Computed values

LAK on r2SCAN geometries gives an O atom (bonded to 1 In and 2 Ga; 3.10 Å from the defect) at interstitial H (charge -1; as H on metal; nearest metals In at 1.7 Å, Ga at 3.1 Å, Ga at 3.5 Å, Zn at 3.7 Å and Ga at 3.7 Å) in low-density amorphous InGaZnO<sub>4</sub> (5.24 g/cm³) (remark: such values missed their lab check; a learned potential made the glass; usually not the lowest form at this charge) a ¹⁷O quadrupolar coupling constant C_Q of 6.16 MHz.